DFT results

CrCo2ZnN in P4/mmm
functional: r²SCAN
Re ε_r at 633 nm wavelength: -1.4
imaginary part of the dielectric function at 633 nm: 18

In2GaVO6 in R3
functional: r2SCAN+U
hole effective mass in the ab plane: 4.8 m₀
hole mass parallel to the c-axis: 9.4 m₀

Ca3La2Sn4 in P21/c
functional: r²SCAN
La-site V_zz: 6.42 ×10²¹ V/m²
quadrupole asymmetry parameter for lanthanum: 0.78
magnitude of the La quadrupole coupling constant: 32.0 MHz
highest zero-field quadrupole resonance frequency of the La nuclei: 6.40 MHz

K2HgO2 in I4/mmm
functional: r²SCAN
ΔE(VB1–VB2): 0.00 eV

In2SBr in C2/m
functional: r2SCAN+rVV10
effective electron mass at 18° to the [10−1] direction: 0.34 m₀
electron m* (∥ b): 0.37 m₀
effective electron mass at 15° to the [101] direction: 0.48 m₀

LaPdGa in P-62m
functional: r²SCAN
ε″ (interband, 0.5 eV): 68
ε″ (interband, 0.75 eV): 48
ε″ (interband, 1 eV): 31
ε″ (interband, 1.25 eV): 29
ε″ (interband, 1.5 eV): 26
ε″ (interband, 2 eV): 21

VOF in P21
functional: r2SCAN+U
μ_0M: 0.71 T

Na4CeDy3S8 in R-3m
functional: r²SCAN
m_e* (DOS): 0.79 m₀
conduction-band effective DOS at 300 K: 1.8e+19 per cm³
spacing of the two lowest conduction bands in the spin channel of the CBM: 0.00 eV
energy distance to the bottom of the conduction band of opposite spin: 0.05 eV
valence band DOS mass: 18 m₀
VB effective density of states at 300 K: 2e+21 per cm³

Na2MgCo3O8 in C2/m
functional: HSE06
calculated min. direct gap: 2.89 eV

CsPuSn2Br8 in P-1
functional: HSE06
calculated min. direct gap: 3.02 eV

Ba4AgInSe6 in P21/c
functional: r2SCAN+rVV10
number of electrons in occupied 5p states per In atom: 1.8
number of electrons in occupied 4p states per Se atom: 5.2
VBM-referenced center of mass of the occupied Se 4p partial DOS: -1.76 eV

Tl3PuBr6 in P21/c
functional: r2SCAN+U
total magnetic moment per atom: 0.50 μB/atom